First-principles data

Q: What does DFT (LDA) give for hexagonal TaNb2N3 in No. 187 (+2.25% biaxial strain parallel to (0001))?
A: The V/N is 11 Å³/atom.